Calculated properties

a-SiO2 with 1.4 free OH/nm², ligand transfer O* + TaF5 → O-TaF4* + F*, which hands F to a top Si atom (originally bonded to 4 O), in-plane supercell area: 1.45 nm2 by ωB97M-V//r²SCAN+rVV10 (remark: not checked against measurements; a higher saddle may lie on the way; a lower path may exist; one patch of a glass that a learned potential made; other bonds change too; the barrier may be largely the molecule's release from another site; the site is in a strained three-membered ring; the surface is metastable, as it has a lower form) -> reverse barrier 2.00 eV
β-Si3N4(0001) with 6.0 NH2 and 6.0 NH per nm², reaction N-H* + N-Si(NH2)3* → (N)2Si(NH2)2* + NH3 (condensation; following N-H* + SiCl4 → N-SiCl3* + HCl and then N-SiCl3* + NH3 → N-SiCl2(NH2)* + HCl and then N-SiCl2(NH2)* + NH3 → N-SiCl(NH2)2* + HCl and then N-SiCl(NH2)2* + NH3 → N-Si(NH2)3* + HCl; the grafted Si is bonded to one NH of the surface), 1.50 nm² cell by HSE06-D3(BJ)//r²SCAN+rVV10 with a CCSD(T) cluster correction (remark: not checked against measurements; a higher saddle may lie on the way; the by-product is still bonded) -> reverse barrier (from the adsorbed products) 0.48 eV